Simulation summary

perovskite CaTiO3 with 6 La for Ca and 6 Al for Ti in 8 formula units, one quasi-random cell, stress-free / r²SCAN+rVV10 (remark: not checked against measurements) / excess energy over a mechanical mixture of 0.25 perovskite CaTiO₃ and 0.75 perovskite LaAlO₃: 66.1 meV per formula unit